Calculated properties

crystal  case  method  remark  result
N3≡Ga• dangling bond near the SiO2/Al0.25Ga0.75N polar-face interfaces  0.6 Å into the Al0.25Ga0.75N from interface 1, the metal face, (0001), of Al0.25Ga0.75N against SiO2, total charge 0, reaction: among the atoms of Ga• + HF, a step that breaks O-H and forms O-H  HISS  one path at one site in one model; not checked against measurements  energy of the final state relative to the neutral dangling bond alone and HF in the gas -0.63 eV; reaction energy from separated reactants to separated products 0.47 eV
a Ge dangling bond (backed by two Ge and one O) near the interface of SiO2 on Ge(001)  0.6 Å into the Ge from interface 1, total charge 0, reaction: Ge• + HF → Ge-F + H  LC-ωPBE  one path at one site in one model; the released atom ends up bonded, not free; not checked against measurements  energy of the final state relative to the neutral dangling bond alone and HF in the gas 0.25 eV; reaction energy from separated reactants to separated products 0.71 eV
a Si dangling bond (backed by three Si) near the interface of Al2O3 on Si(001)  0.9 Å into the Si from interface 1, the upper (001) face of Si against Al2O3, total charge 0, reaction: Si• + HF → Si-F + H  r2SCAN+rVV10  one path at one site in one model; the released atom ends up bonded, not free; not checked against measurements  energy of the final state relative to the neutral dangling bond alone and HF in the gas -0.44 eV; reaction energy from separated reactants to separated products 0.52 eV
Si dangling bond back-bonded to three Si atoms near the HfO2/Si(001) interface  0.6 Å into the Si from interface 1, the upper (001) face of Si against HfO2, total charge 0, reaction: among the atoms of Si• + HF, a step that breaks Si-Si, Hf-F and O-H and forms Si-F, Si-H and O-Hf  HISS  one path at one site in one model; an end point may not be fully relaxed; the path dips below its end; not checked against measurements  energy of the final state relative to the neutral dangling bond alone and HF in the gas -0.93 eV
threefold-coordinated Si atom bonded to two Si and one O, close to the HfSiO4/Si(001) interface  0.6 Å into the Si from interface 2, the lower (001) face of Si against HfSiO4, total charge 0, reaction: Si• + HF → Si-F + H  HISS  one path at one site in one model; the released atom ends up bonded, not free; an end point may not be fully relaxed; not checked against measurements  energy of the final state relative to the neutral dangling bond alone and HF in the gas -0.87 eV; reaction energy from separated reactants to separated products -0.16 eV
Ge dangling bond back-bonded to three Ge atoms near the GeO2/Ge(001) interface  1.5 Å into the Ge from interface 2, total charge 0, reaction: Ge• + HF → Ge-F + H  r2SCAN+rVV10  one path at one site in one model; the released atom ends up bonded, not free; not checked against measurements  energy of the final state relative to the neutral dangling bond alone and HF in the gas 0.32 eV; reaction energy from separated reactants to separated products 1.62 eV
SiO2 on Si(110)  Si dangling bond (backed by three Si, a centre of the Pb family) near the interface, 0.7 Å into the Si from interface 2, total charge 0, reaction: Si• + HF → Si-F + H  r2SCAN+rVV10  one path at one site in one model; the released atom ends up bonded, not free; an end point may not be fully relaxed; not checked against measurements  energy of the final state relative to the neutral dangling bond alone and HF in the gas -0.24 eV; reaction energy from separated reactants to separated products 0.40 eV
Ga dangling-bond centre with two As and one O neighbours near the interface of Al2O3 and cation-terminated In0.5Ga0.5As(001)  0.5 Å into the In0.5Ga0.5As from interface 2, the lower cation-terminated (001) face of In0.5Ga0.5As against Al2O3, total charge 0, reaction: among the atoms of Ga• + HF, a step that breaks In-As, In-F, Al-O and O-H and forms Ga-F, In-H and Al-F  HSE06  one path at one site in one model; the products have a lower arrangement; not checked against measurements  energy of the final state relative to the neutral dangling bond alone and HF in the gas 0.13 eV